Calculated properties

[r²SCAN] orthorhombic MnFe₂Ga (010) in Immm, #71, 10.0 Å slab: density of states within about 0.2 eV of the Fermi energy = 0.711 states/eV per atom, spin polarisation in the vicinity of the Fermi level = -46.29 %, maximum atom-resolved spin moment = 4.086 μ_B
[HSE06] LaNi₂Ga, (101̄0)-oriented slab, ≈11-Å-thick layer, indices in the ordered crystal's lattice basis (remark: doubtful): density of states within about 0.2 eV of the Fermi energy = 0.499 states/eV per atom
[PBEsol] tetragonal La₃Si₂C₂ (100) in I4/mmm, #139, 3.8 Å slab: density of states within about 0.2 eV of the Fermi energy = 0.809 states/eV per atom
[r2SCAN+rVV10] L21 ScNi₂Al (110), 4.2 Å slab (remark: doubtful): density of states within about 0.2 eV of the Fermi energy = 0.624 states/eV per atom
[r2SCAN+D3(BJ)] tetragonal TaNb₂O₆ (001) in P4₂/mnm, #136, 4.4 Å slab: density of states within about 0.2 eV of the Fermi energy = 0.576 states/eV per atom
[optB88-vdW] Nb2V3Mo2 in R-3m, (0001) surface, 18.7 Å film: density of states within about 0.2 eV of the Fermi energy = 1.205 states/eV per atom
[MVS] orthorhombic BaSi in Pnma, #62: density of states within about 0.2 eV of the Fermi energy = 0.184 states/eV per atom
[HSE06] tetragonal WMo₄Si₃ (101) in I4/mcm, #140, 10.9 Å slab: density of states within about 0.2 eV of the Fermi energy = 0.522 states/eV per atom
[PBEsol] hexagonal Ta₄SnC₂As (112̄0) in P6̄m2, #187, 6.5 Å slab (remark: doubtful): density of states within about 0.2 eV of the Fermi energy = 0.454 states/eV per atom
[LDA] tetragonal TiAu₃Zn₂ (110) in P4/mmm, #123, 10.8 Å slab: density of states within about 0.2 eV of the Fermi energy = 0.665 states/eV per atom, maximum atom-resolved spin moment = 0.811 μ_B
[r²SCAN] tetragonal Zr₂Ta₂Rh (101) in I4/mmm, #139, 6.5 Å slab: density of states within about 0.2 eV of the Fermi energy = 0.890 states/eV per atom
[PBEsol] monoclinic Au₈Ag₃ (100) in C2/m, #12, 13.2 Å slab: density of states within about 0.2 eV of the Fermi energy = 0.275 states/eV per atom
[PBEsol] orthorhombic Tb₂B₂C₃ (100) in Cmmm, #65, 5.0 Å slab: density of states within about 0.2 eV of the Fermi energy = 2.192 states/eV per atom, spin polarisation in the vicinity of the Fermi level = -80.04 %, maximum atom-resolved spin moment = 5.895 μ_B
[PBEsol] PtGaGe in F-43m, (110) surface, 10.5 Å film (remark: doubtful): density of states within about 0.2 eV of the Fermi energy = 0.397 states/eV per atom
[HISS+SOC] Sc3Rh2Al in P4/mmm, (101) surface, 12.3 Å film (remark: doubtful): density of states within about 0.2 eV of the Fermi energy = 0.422 states/eV per atom
[r²SCAN] SrMnSi in P4/nmm: density of states within about 0.2 eV of the Fermi energy = 0.521 states/eV per atom, spin polarisation in the vicinity of the Fermi level = -28.73 %, maximum atom-resolved spin moment = 2.540 μ_B